Simulation summary

formula & space group & method & remark & electron effective mass [m_e] \\
\hline
Rb2SnMg2Te4 & C2/m & DFT-r2SCAN & doubtful & 0.42 \\
InAl5As6 & C222 & optPBE-vdW & - & 0.09 \\
HgInI & F-43m & DFT-PBEsol & - & 0.28 \\
GaAl6Sb7 & I-4m2 & r2SCAN+rVV10 & - & 0.23 \\